- tetragonal rubidium lithium magnesium fluoride (RbLiMgF$_4$) in P4/mmm, no. 123, at a pressure of 2 GPa: DFT-LDA volume 13.3 Å3/atom